Simulation summary

- W2RuNi (P4/mmm), Ir substituting for Ru, 1 in 8: HSE06 hybrid DFT (remark: doubtful: it includes the strain energy of another functional's geometry) ΔE_sub -0.64 eV
- TaRuCu2Pt2 (Imm2): MACE-MPA-0 (machine-learned potential) (remark: doubtful: the cell and its end members may not have kept one structure) mixing energy relative to TaRuCu4 and TaRuPt4 in the F-43m structure -101.7 meV atom⁻¹
- Mg2YPd4Al (R-3m), (10-10) surface, 3.9 Å film: HSE06 hybrid DFT (remark: doubtful) density of states within about 0.2 eV of the Fermi energy 0.348 states/eV per atom
- AlIn2BSb4 (No. 8), (010)-oriented surface, 10.7 Å slab: BEEF-vdW (remark: doubtful: it includes the strain energy of another functional's geometry) surface energy σ 0.29 J/m^2
- CdCa2AsSb (No. 36), (100)-oriented surface, 4.4 Å slab: GGA-PBEsol conduction band minimum below the vacuum level 3.39 eV
- ordered Sn0.5Ge0.5O2 (No. 12), V(Ge) (q = 0), 36 atoms per supercell, pure elements as reference: r2SCAN+rVV10 (remark: doubtful: it includes the strain energy of another functional's geometry) defect formation energy 11.59 eV
- Au6Ag5Sn, (010) film, about 9 Å thick ({11-20} on the underlying hexagonal axes): r2SCAN meta-GGA density of states within about 0.2 eV of the Fermi energy 0.307 states/eV per atom
- BiCuBaAs (No. 129), (100)-oriented surface, 6.5 Å slab: r2SCAN meta-GGA E_vac − EF 3.60 eV
- Hf2Ta2NbC5 (I4/mmm), (110) surface, 9.0 Å film: HSE06 hybrid DFT density of states within about 0.2 eV of the Fermi energy 0.166 states/eV per atom
- Al2W3Ti3C4 (No. 156): DFT-LDA density of states within about 0.4 eV of the Fermi energy 0.460 states/eV per atom
- BiCuO3, slab model of the (100) surface, about 10 Å thick, orientation given in the ordered crystal's axes, with arsenic in place of the outermost bismuth: HSE12 (remark: doubtful: this k-mesh is coarse for a metal) conduction band minimum below the vacuum level 6.67 eV
- NbCo4Ni (F-43m), Ta substituting for Nb, 1 in 4: PBEsol+DMFT largest lasting magnetic moment of any d shell in the paramagnetic regime 0.510 μB, largest instantaneous d-electron local moment 1.754 μB